{"formula": "rhombohedral SrTiO3", "sg": "R-3", "xc": "r²SCAN", "K0 [GPa]": 129, "experimental value": "SrTiO3 (tausonite, Pm-3m): bulk modulus = 176 GPa (powder, isothermal, static compression)"}
{"formula": "tetragonal Y4IrZn3", "sg": "P4/mmm", "xc": "r²SCAN", "K0 [GPa]": 78}
{"formula": "monoclinic Y8RuCu2", "sg": "C2/m", "xc": "r²SCAN", "K0 [GPa]": 57}
{"formula": "Ba2MgO3", "sg": "C2/c", "xc": "r²SCAN", "K0 [GPa]": 78}
{"formula": "tetragonal Mo5Rh4Pd", "sg": "P4/mmm", "xc": "r²SCAN", "K0 [GPa]": 279}
{"formula": "cubic Si64F", "sg": "P-43m", "xc": "r²SCAN", "K0 [GPa]": 97}
{"formula": "Na3RuH7", "sg": "P42/mnm", "xc": "r²SCAN", "K0 [GPa]": 31}
{"formula": "tetragonal Ag2BeSiS4", "sg": "I-4", "xc": "r²SCAN", "K0 [GPa]": 74}
{"formula": "tetragonal Fe3Co", "sg": "P4/nmm", "xc": "r²SCAN", "K0 [GPa]": 192}
{"formula": "orthorhombic Rb2AgVS4", "sg": "Fddd", "xc": "r2SCAN+rVV10", "K0 [GPa]": 22}
{"formula": "Mn2Ni3Pt2", "sg": "C2/m", "xc": "r²SCAN", "K0 [GPa]": 179}
{"formula": "monoclinic NaCr3O8", "sg": "C2/m", "xc": "r2SCAN+U", "K0 [GPa]": 45}
{"formula": "SrGaF5", "sg": "C2/c", "xc": "r²SCAN", "K0 [GPa]": 71}
{"formula": "tetragonal NbCuAuZn", "sg": "P4mm", "xc": "r²SCAN", "K0 [GPa]": 158}
{"formula": "cubic Sr6In2NF", "sg": "Fm-3m", "xc": "r2SCAN+rVV10", "K0 [GPa]": 36}
{"formula": "SrAgScSe2S", "sg": "Cmcm", "xc": "r²SCAN", "K0 [GPa]": 57}
{"formula": "rhombohedral Rh4CuGa3", "sg": "R-3m", "xc": "r²SCAN", "K0 [GPa]": 213}
{"formula": "tetragonal MgHf3Pd12", "sg": "P4/mmm", "xc": "r²SCAN", "K0 [GPa]": 176}
{"formula": "La3GeBi", "sg": "Cmcm", "xc": "r2SCAN+rVV10", "K0 [GPa]": 46}
{"formula": "rhombohedral SrCa2Mg2Ga2", "sg": "R-3m", "xc": "r²SCAN", "K0 [GPa]": 31}
{"formula": "monoclinic La2Y3Ir2", "sg": "C2/m", "xc": "r²SCAN", "K0 [GPa]": 45}
{"formula": "tetragonal LaTi2Ni2", "sg": "I4/mmm", "xc": "r²SCAN", "K0 [GPa]": 100}
{"formula": "tetragonal Hf2TiO6", "sg": "P42/mnm", "xc": "r²SCAN", "K0 [GPa]": 229}
{"formula": "hexagonal CaGa2P2", "sg": "P63/mmc", "xc": "r²SCAN", "K0 [GPa]": 72}